Simulation summary

triclinic Cs2H2SSe (P-1) / GGA-PBEsol / median energy of the optical transitions 7.392 eV
orthorhombic ZrGeW2Si2 (Amm2) / PET-OMAD-S (machine-learned potential) (remark: without LO-TO splitting) / highest zone-center phonon 409 cm-1
orthorhombic Cd3HgTe4 (Fmm2) / r²SCAN / hole mass (harmonic mean over directions) 0.147 m_e
monoclinic RuCo2Ni (Cm), at 16 GPa / optPBE-vdW / density of states within about 0.2 eV of the Fermi level 1.445 states/eV per atom / mean Fermi velocity 2.481 10⁵ m/s / spin polarisation near the Fermi level -11.08 % / largest spin moment on one atom 0.853 μB
tetragonal ZrGaAl2 (P4/mmm) / DFT-LDA / bulk modulus 112 GPa
rhombohedral CsHgAs3O6 (R3) / mBJ / hole mass (harmonic mean over directions) 1.047 m_e
Be2Hf (P6/mmm), +2.25% uniaxial strain along [11-20] / GW (G0W0 from PBEsol) / density of states within about 0.2 eV of the Fermi level 0.517 states/eV per atom / mean Fermi velocity 5.270 10⁵ m/s
orthorhombic Sn2C3Si3 (Amm2) / HSE / density of states within about 0.2 eV of the Fermi level 0.259 states/eV per atom